[LAK on r2SCAN geometries] amorphous In-Ga-O with In:Ga = 3:1, In atom (bonded to 5 O; to 6 O without the defect; 2.45 Å from the defect) at an O vacancy holding one H (charge -1; as H on metal; the missing O was bonded to 3 In and 1 Ga; nearest metals Ga at 1.7 Å, In at 1.9 Å, In at 2.4 Å, In at 2.5 Å and In at 3.6 Å) (remark: such values missed their lab check, which had only other elements; a learned potential made the glass; it may ionize in a larger cell; metals trap two of the electrons, and in HSE06 such forms are almost never as stable as charge +1): quadrupole coupling C_Q of ¹¹⁵In = 311 MHz